La₄LuIrPb₂ (I4/mcm, no. 140)
functional: DFT-r2SCAN
net magnetization: 0.02 μB per atom

NaAgPdF₆ (P312, no. 149)
functional: r²SCAN+rVV10
net magnetization: 0.00 μB per atom